HSE06 ΔSCF on r²SCAN+rVV10 geometries run on (001)-oriented monoclinic HfO2 after surface hydroxylation (7.6 × 10¹⁴ OH/cm² in bridging sites), N atom (in C6H16HfN2; bonded to 2 C and Hf, and to Hf of the surface) of the adsorbed product of the step O-H* + O-Hf(NEtMe)3* → (O)2Hf(NEtMe)2* + HNEtMe (earlier: Hf(NEtMe)4 binds at O-H and loses NEtMe as HNEtMe), 0.95 nm⁻² coverage (remark: its lab check passed, but had no case like this; the product may have lower forms) finished: binding energy Eb of the nitrogen 1s level with respect to the vacuum level of the surface without adsorbates (calibrated to one measured line) = 402.97 eV
PBEsol ΔSCF on r²SCAN+rVV10 geometries run on Ru(0001) slab with an ordered (2×2) overlayer of O adatoms in threefold hcp positions (¼ monolayer), N atom (bonded to 2 C and Zr; one of 2 alike) of intact adsorbed Zr(NMe2)4, 0.99 nm⁻² coverage (remark: its lab check passed, but had no case like this; the hole is probably overscreened in this small cell) finished: binding energy Eb of the nitrogen 1s level with respect to the Fermi energy after calibration to one experimental line = 397.84 eV
PBEsol ΔSCF on r²SCAN+rVV10 geometries run on α-cristobalite SiO2(101) with 4.9 Q³ silanols/nm², N atom (in Cl2H3HfN2; bonded to 2 H, N and Hf) of the adsorbed product of the step O-HfCl3* + N2H4 → O-HfCl2(NHNH2)* + HCl (earlier: HfCl4 binds at O-H and loses Cl as HCl), 0.61 nm⁻² coverage (remark: its lab check passed, but had no case like this; the product may have lower forms) finished: binding energy Eb of the nitrogen 1s level with respect to the vacuum level of the surface without adsorbates (calibrated to one measured line) = 406.65 eV
r²SCAN ΔSCF on r²SCAN+rVV10 geometries run on β-Si3N4(0001) with 6.0 NH2 and 6.0 NH per nm², surface N atom (bonded to H and Si, and to Hf of the adsorbate; accepting an H bond from N; 0.1 Å above the adsorbate-free surface's top heavy atom) beside the adsorbed product of the step N-Hf(NEtMe)3* + N2H4 → N-Hf(NEtMe)2(NHNH2)* + HNEtMe (earlier: Hf(NEtMe)4 binds at N-H and loses NEtMe as HNEtMe), coverage 0.67 per nm² (remark: its lab check passed, but had no case like this; the product may have lower forms) finished: binding energy Eb of the nitrogen 1s level with respect to the vacuum level of the surface without adsorbates (calibrated to one measured line) = 400.32 eV, binding energy offset of the nitrogen 1s photoemission peak from the substrate's own peak = -0.10 eV, N 1s initial-state shift vs. the substrate line = -0.16 eV, final-state component of the N 1s CLS (referenced to the substrate line) = 0.06 eV
RPBE ΔSCF on r²SCAN+rVV10 geometries run on clean (110) surface of molybdenum, N atom (in C4H12N2Sn; bonded to 2 C and Sn, and to Mo of the surface) of reacted Sn(NMe2)4 (split into C4H12N2Sn (on Mo) and 2 × C2H6N (on Mo)), 0.89 nm⁻² coverage (remark: its lab check passed, but had no case like this; other products may be lower) finished: binding energy Eb of the nitrogen 1s level with respect to the Fermi energy after calibration to one experimental line = 398.45 eV
PBEsol ΔSCF on r²SCAN+rVV10 geometries run on clean (10-10)-oriented AlN surface, N atom (bonded to 2 C and Si, and to Al of the surface) of intact adsorbed SiMe3(NMe2), 1.08 nm⁻² coverage (remark: its lab check passed, but had no case like this; at best metastable, as a reacted form is lower) finished: binding energy Eb of the nitrogen 1s level with respect to the vacuum level of the surface without adsorbates (calibrated to one measured line) = 404.87 eV, binding energy offset of the nitrogen 1s photoemission peak from the substrate's own peak = 3.52 eV
PBEsol ΔSCF on r²SCAN+rVV10 geometries run on hydroxylated wurtzite ZnO(0001), with 5.6 bridging OH per nm², N atom (in C6H18N3Zr; bonded to 2 C and Zr, and to Zn of the surface; one of 2 alike) of the adsorbed product of the step O-H* + Zr(NMe2)4 → O-Zr(NMe2)3* + HNMe2, coverage 0.92 per nm² (remark: its lab check passed, but had no case like this; the slab has an unscreened polarization field; the slab's own field lowers the top's lines by roughly 0.2 eV against the substrate's; the product may have lower forms) finished: binding energy Eb of the nitrogen 1s level with respect to the vacuum level of the surface without adsorbates (calibrated to one measured line) = 401.11 eV
HSE06 ΔSCF on r²SCAN+rVV10 geometries run on gaseous nitrous oxide (N2O), N atom (bonded to N), isolated molecule finished: N 1s binding energy (referenced to the vacuum level, calibrated to one measured line) = 408.73 eV, ΔBE(N 1s) vs. gas-phase NH3 (reference N bonded to 3 H) = 3.21 eV
RPBE ΔSCF on r²SCAN+rVV10 geometries run on clean CoSi2(111) with the surface stacking sequence Si/Co/Si, N atom (bonded to 2 C and Ti) of intact adsorbed Ti(NMe2)4, 0.91 nm⁻² coverage (remark: its lab check passed, but had no case like this; the hole is probably overscreened in this small cell) finished: binding energy Eb of the nitrogen 1s level with respect to the Fermi energy after calibration to one experimental line = 398.02 eV
HSE06 ΔSCF on r²SCAN+rVV10 geometries run on hydroxyl-covered (0001) face of alpha-Al2O3 bearing 15.3 bridged OH groups per square nanometre, N atom (in C6H6N; bonded to H and C, and to 2 Al of the surface; donating 2 H bonds to O) of the adsorbed product of the step OH* + aniline → NHPh* + H2O, 0.73 nm⁻² coverage (remark: the product may have lower forms) finished: binding energy Eb of the nitrogen 1s level with respect to the vacuum level of the surface without adsorbates (calibrated to one measured line) = 401.56 eV
RPBE ΔSCF on r²SCAN+rVV10 geometries run on bare Cu(111), N atom (bonded to 3 C, and to Cu of the surface) of intact adsorbed NMe3, coverage 1.14 per nm² (remark: its lab check passed, but had no case like this) finished: binding energy Eb of the nitrogen 1s level with respect to the Fermi energy after calibration to one experimental line = 400.01 eV
RPBE ΔSCF on r²SCAN+rVV10 geometries run on clean (0001) surface of cobalt, N atom (bonded to 3 Co of the surface) of reacted NF3 (split into N (on Co) and 3 × F (on Co)), 1.19 nm⁻² coverage (remark: its lab check passed, but had no case like this; other products may be lower) finished: binding energy Eb of the nitrogen 1s level with respect to the Fermi energy after calibration to one experimental line = 396.52 eV